We ran r²SCAN on SnC (F-43m) (on the lattice of TiC) and found that its average nearest-neighbour interatomic distance is 2.045 Å and its average Sn-site bond length (4 nearest neighbors) is 2.045 Å.

We ran r²SCAN on rock salt AlN (ε_biax = +1.6% in the (111) plane, all other strains zero) and found that its average nearest-neighbour interatomic distance is 2.038 Å, its minimum distance from Al to its nearest neighbors is 2.038 Å and its maximum first-shell bond length around aluminum is 2.038 Å.

When an ultrathin sheet of VSnS₄ (both in-plane lattice constants changed by -0.75%) is calculated with GGA-PBEsol, the average nearest-neighbour interatomic distance is 2.391 Å, the separation of the outermost nuclei along the surface normal is 2.891 Å, the minimum distance from S to its nearest neighbors is 2.349 Å and the maximum first-shell bond length around sulfur is 2.570 Å.

We ran GGA-PBEsol on MnCoNi₂ (#25) (ε_biax = -4.5% in the (001) plane, all other strains zero) and found that its average nearest-neighbour interatomic distance is 2.355 Å, its minimum distance from Ni to its nearest neighbors is 2.355 Å and its maximum first-shell bond length around nickel is 2.430 Å.

When CoNiGeSi (#26) (uniaxial ε_[010] = +1.5%, ε_⊥ = 0) is calculated with GGA-PBEsol, the average nearest-neighbour interatomic distance is 2.292 Å, the minimum distance from Ni to its nearest neighbors is 2.280 Å and the maximum first-shell bond length around nickel is 2.791 Å.

When GeHf3O8 (C2) (+1.12% shear strain between [001] and [010]) is calculated with GGA-PBEsol, the average nearest-neighbour interatomic distance is 1.851 Å, the minimum distance from O to its nearest neighbors is 1.745 Å and the maximum first-shell bond length around oxygen is 1.940 Å.

When Ge₃Si (#186) (shear strain of +1.5% between the [0001] and [1-100] directions) is calculated with GGA-PBEsol, the average nearest-neighbour interatomic distance is 2.423 Å, the minimum distance from Si to its nearest neighbors is 2.415 Å and the maximum first-shell bond length around silicon is 2.425 Å.

When ZnPdO2 (Pmna) (+2% biaxial strain in the (010) plane, other dimensions held) is calculated with GGA-PBE, the average nearest-neighbour interatomic distance is 2.061 Å, the minimum distance from Zn to its nearest neighbors is 2.074 Å and the maximum first-shell bond length around zinc is 2.074 Å.

We ran r²SCAN on Ba₃Ti₂SnO₉ (#65) (shear strain of +2.25% between the [010] and [100] directions) and found that its average nearest-neighbour interatomic distance is 2.153 Å, its minimum distance from O to its nearest neighbors is 1.948 Å and its maximum first-shell bond length around oxygen is 2.104 Å.

We ran GGA-PBEsol on hcp Cu (P63/mmc) (+2.4% biaxial strain in the (11-20) plane, other dimensions held) and found that its average nearest-neighbour interatomic distance is 2.524 Å, its minimum distance from Cu to its nearest neighbors is 2.524 Å and its maximum first-shell bond length around copper is 2.575 Å.

When ScAlN₂ (#156) (in the GaAlN₂ lattice) is calculated with GGA-PBEsol, the average nearest-neighbour interatomic distance is 1.886 Å and the average Sc-site bond length (4 nearest neighbors) is 1.979 Å.

When Mg₂Zn₂SeTe₃ (#25) (shear strain of +5.4% between the [001] and [010] directions) is calculated with GGA-PBE, the average nearest-neighbour interatomic distance is 2.624 Å, the minimum distance from Se to its nearest neighbors is 2.575 Å and the maximum first-shell bond length around selenium is 2.614 Å.

We ran GGA-PBEsol on TaNbN₂ (#156) (in the TaWN₂ lattice) and found that its average nearest-neighbour interatomic distance is 1.963 Å and its average Nb-site bond length (4 nearest neighbors) is 2.051 Å.

We ran GGA-PBE on Zr₄CoAu (#97) (shear strain of +1.2% between the [100] and [001] directions) and found that its average nearest-neighbour interatomic distance is 2.776 Å, its minimum distance from Au to its nearest neighbors is 2.671 Å and its maximum first-shell bond length around gold is 2.851 Å.

When an ultrathin sheet of TiSnS₂Se₂ is calculated with LDA, the average nearest-neighbour interatomic distance is 2.468 Å, the separation of the outermost nuclei along the surface normal is 3.072 Å, the a-axis lattice constant is 3.484 Å, the cell length b is 6.348 Å and the average Ti-site bond length (6 nearest neighbors) is 2.482 Å.

When TiO2 (Pnma) (+1.5% shear strain between [100] and [001]) is calculated with GGA-PBEsol, the average nearest-neighbour interatomic distance is 1.824 Å, the minimum distance from O to its nearest neighbors is 1.768 Å and the maximum first-shell bond length around oxygen is 1.977 Å.

When TaNb₃N₄ (#25) (ε_biax = +4.5% in the (001) plane, all other strains zero) is calculated with GGA-PBEsol, the average nearest-neighbour interatomic distance is 2.254 Å, the minimum distance from Ta to its nearest neighbors is 2.243 Å and the maximum first-shell bond length around tantalum is 2.294 Å.

We ran GGA-PBEsol on ZrHfO₄ (#30) (in the ZrTiO₄ lattice) and found that its average nearest-neighbour interatomic distance is 2.004 Å and its average Hf-site bond length (4 nearest neighbors) is 2.007 Å.

We ran GGA-PBEsol on monoclinic AlNbO₄ (uniaxial ε_[001] = +1%, ε_⊥ = 0) and found that its average nearest-neighbour interatomic distance is 1.868 Å, its minimum distance from O to its nearest neighbors is 1.799 Å and its maximum first-shell bond length around oxygen is 2.189 Å.

When Lu₂GaScO₆ (#187) (in the Lu₂GaAlO₆ lattice) is calculated with LDA, the average nearest-neighbour interatomic distance is 1.967 Å and the average Sc-site bond length (5 nearest neighbors) is 1.966 Å.

When Pb3Sn3S5Se (Cm) (-3% biaxial strain in the (001) plane) is calculated with GGA-PBEsol (remark: doubtful: the cells may differ in a second way, such as a distortion that only some of them made, so their differences needn't come from the stated change), the average nearest-neighbour interatomic distance is 2.800 Å, the minimum distance from Sn to its nearest neighbors is 2.675 Å and the maximum first-shell bond length around tin is 3.273 Å.

We ran GGA-PBE on Hf₄CdAlC₂ (#187) (in the Ti₄CdAlC₂ lattice) and found that its average nearest-neighbour interatomic distance is 2.357 Å and its average Hf-site bond length (3 nearest neighbors) is 2.182 Å.

When Sc₆InN₇ (#166) (uniaxial ε_[11-20] = +2.25%, ε_⊥ = 0) is calculated with GGA-PBE, the average nearest-neighbour interatomic distance is 2.266 Å, the minimum distance from Sc to its nearest neighbors is 2.248 Å and the maximum first-shell bond length around scandium is 2.301 Å.

When 24R-SiC (R3m) (+1.5% uniaxial strain along [11-20], other dimensions held) is calculated with GGA-PBE, the average nearest-neighbour interatomic distance is 1.900 Å, the minimum distance from C to its nearest neighbors is 1.899 Å and the maximum first-shell bond length around carbon is 1.911 Å.